Calculated properties

Q: What does r2SCAN meta-GGA give for an O atom (bonded to 1 In, 1 Ga and 2 Zn; 2.52 Å from the defect) at interstitial H (charge -1; as a hydroxyl; nearest metals Ga at 2.3 Å, Ga at 2.4 Å, Zn at 2.6 Å, Zn at 2.6 Å and Zn at 2.6 Å) in In-Ga-Zn oxide (amorphous, 2:1:1 metal atomic ratio) (remark: not checked against measurements; a learned potential made the glass; it may ionize in a larger cell; metals trap two of the electrons, and in HSE06 such forms are almost never as stable as charge +1; without the cell's charged background, about 0.2 eV higher per unit of positive charge; with the core hole its sign may differ)?
A: The O 1s binding energy shift in the initial-state approximation, relative to the O mean in the pristine film is 0.39 eV and the O 1s BE shift (initial state only, same atom, defective minus pristine) is -0.05 eV.

Task: estimate the r2SCAN meta-GGA result for an O atom (bonded to 1 In and 2 Ga; to 2 In and 1 Ga without the defect; 2.94 Å from the defect) at interstitial H (charge -1; as a hydroxyl; nearest metals Ga at 2.5 Å, Ga at 2.7 Å, In at 2.7 Å, Zn at 2.7 Å and Ga at 2.8 Å) in InGaZnO4 in the amorphous phase (remark: not checked against measurements; a learned potential made the glass; it may ionize in a larger cell; metals trap two of the electrons, and in HSE06 such forms are almost never as stable as charge +1; includes a lasting rearrangement of the glass; without the cell's charged background, about 0.2 eV higher per unit of positive charge; with the core hole its sign may differ).
Answer: O 1s binding energy shift in the initial-state approximation, relative to the O mean in the pristine film 0.28 eV and O 1s BE shift (initial state only, same atom, defective minus pristine) 0.86 eV